1. tetragonal BeZnSn2Sb4 (space group I-4): r2SCAN meta-GGA average volume per atom 29.9 Å³/atom
2. hexagonal Th2N2Se (space group P63/mmc): HSE06 hybrid DFT average volume per atom 20.2 Å³/atom